DFT results

With r2SCAN+SOC, we obtain for the (10-11) surface of Li6UO6 (space group R-3m) (15.5 Å film) a specific surface energy of 0.52 J m-2. With PET-OMAD-S+D3(BJ) (machine-learned potential), we obtain for the (11-20) CaMg2PBi surface (space group P3m1) (film 6.7 angstroms in thickness) a specific surface energy of 0.98 J m-2. Calculations on the (001) Y3Sc2 surface (space group C2/c) (film 12.4 angstroms in thickness) with DFT (LDA) (remark: doubtful: it includes the strain energy of another functional's geometry) yield a specific surface energy of 1.34 J m-2. With HISS, we obtain for the (10-11) Pd2Te3 surface (space group R-3c) (film 11.5 angstroms in thickness) (remark: doubtful: it includes the strain energy of another functional's geometry) a specific surface energy of 0.44 J m-2. With PET-MAD-S 1.6 (machine-learned potential), we obtain for the (001) Sc8Ta surface (space group I4/mmm) (film 6.7 angstroms in thickness) a specific surface energy of 1.26 J m-2. With DFT-r2SCAN, we obtain for the (100) surface of Ca6Zn5Sn (space group Immm) (7.7 Å film) a specific surface energy of 0.74 J m-2. With HSE12s, we obtain for the (010) FeIr5 surface (space group Cm) (film 8.1 angstroms in thickness) (remark: doubtful: it includes the strain energy of another functional's geometry) a specific surface energy of 2.95 J m-2. With WC, we obtain for the (001) In3Te surface (space group Pnma) (film 9.7 angstroms in thickness) (remark: doubtful: it includes the strain energy of another functional's geometry) a specific surface energy of 0.32 J m-2. Calculations on the (11-20) Na2ZrTeO6 surface (space group R-3) (film 5.5 angstroms in thickness) with DFT-r2SCAN yield a specific surface energy of 1.20 J m-2. Calculations on the (100) YRh2B2C surface (space group I4/mmm) (film 5.6 angstroms in thickness) with DFT (LDA) (remark: doubtful: it includes the strain energy of another functional's geometry) yield a specific surface energy of 2.37 J m-2. With r2SCAN+SOC, we obtain for the (100) PtAg2 surface (space group P2/m) (film 13.9 angstroms in thickness) a specific surface energy of 1.08 J m-2. Calculations on the (10-10) Hf3Co2Au3 surface (space group P-62m) (film 18.0 angstroms in thickness) with PET-OMat-S (machine-learned potential) yield a specific surface energy of 2.08 J m-2. With rev-vdW-DF2, we obtain for the (11-20) LaRu surface (space group P63/mmc) (film 9.7 angstroms in thickness) (remark: doubtful: it includes the strain energy of another functional's geometry) a specific surface energy of 1.24 J m-2. Calculations on the (100) Sc5AsSe5 surface (space group C2/m) (film 11.4 angstroms in thickness) with DFT-PBEsol yield a specific surface energy of 1.35 J m-2. With BEEF-vdW, we obtain for the (010) Tl3SeF surface (space group P21/m) (film 8.5 angstroms in thickness) (remark: doubtful: it includes the strain energy of another functional's geometry) a specific surface energy of 0.09 J m-2. Calculations on the (001) YNi4P2 surface (space group P42/mnm) (film 5.3 angstroms in thickness) with SevenNet-l3i5 (machine-learned potential) yield a specific surface energy of 1.58 J m-2.